Calculated properties

rhombohedral ScAl3O6 (scandium aluminum oxide) (No. 146), calcium substituting for scandium, 1-in-4 replacement | r2SCAN meta-GGA | lattice constant a 4.935 Å | lattice constant c 13.24 Å | mean distance from the doped site to its 6 nearest neighbours 2.280 Å | change in volume per atom 1.026 %
WSi2 (tungsten silicide), (001) film, ca. 8 Å thick, outermost silicon exchanged for arsenic | DFT (PBE) | work function 4.84 eV
Sc4O3Se2S (C2), (100) surface, 4.4 Å film | MACE-MPA-0 (machine-learned potential) | surface energy 0.27 J/m2
trigonal MgMn2Te3 (magnesium manganese telluride) (No. 164), copper substituting for manganese (next to 1 Mg, 1 Mn and 6 Te), 1-in-12 replacement | PET-OMat-S (machine-learned potential) | substitution energy 0.21 eV
c-BP, neutral phosphorus-site vacancy, 54-site supercell, μ_P at the P-rich limit | rSCAN (remark: doubtful: it includes the strain energy of another functional's geometry) | formation energy 5.76 eV
cubic NiAg intermetallic (No. 221), (110) facet, 4.2 Å thick | DFT (PBEsol) | work function 4.77 eV
rock-salt ScN (Fm-3m) | r2SCAN+rVV10 | longitudinal speed of sound in a polycrystal 10.15 km/s | transverse speed of sound in a polycrystal 6.303 km/s | elastic Debye temperature 919.1 K [measured: Debye temperature 721 K]
trigonal InGa3Al2P6 (indium gallium aluminum phosphide) (No. 156), neutral phosphorus-site vacancy (site 3 of 6), 36-atom simulation cell | LAK | net spin moment of the cell 1 μB | largest spin moment on one atom 0.159 μB
CuBi (P63/mmc), (11-20) surface, 4.3 Å film | DFT (PBEsol) | surface energy 0.61 J/m2
GaAlNAs (P3m1), (11-20) surface, 10.8 Å film | r2SCAN meta-GGA | ionization potential 4.84 eV
orthorhombic Ba2LaCu2TlO7 (No. 25) | DFT (PBE) | density of states within about 0.4 eV of the Fermi level 0.160 states/eV per atom
tetragonal KNaH2 (potassium sodium hydride) (No. 123), (110) facet, 10.3 Å thick | DFT-LDA | ionization potential 3.89 eV
δ′-NbN (P63/mmc), neutral N vacancy, 36-atom cell | r2SCAN meta-GGA | mean outward shift of the defect site's first shell of neighbours 0.009 Å | largest shift of a host atom 0.035 Å
rhombohedral Ti2C (titanium carbide) (No. 166), (11-20) facet, 7.7 Å thick | DFT-LDA | work function 2.82 eV
rhombohedral Rb2O (rubidium oxide) (No. 166), (10-11) facet, 10.9 Å thick | HSE06@PBE | electron affinity 1.33 eV
tetragonal AgGaS2, (110) facet, 5.9 Å thick | PET-OMat-S+D3(BJ) (machine-learned potential) | surface energy 0.60 J/m2